Simulation summary

[hybrid DFT (HSE06)] Cu2S4SnZn [I-4, No. 82], copper-site scandium (Sc_Cu) (site 1 of 2), 1 in 8: calculated largest eigenvalue gap in the neighborhood of the Fermi level = 0.899 eV, calculated energy separation between the highest filled and lowest empty states = 0.000 eV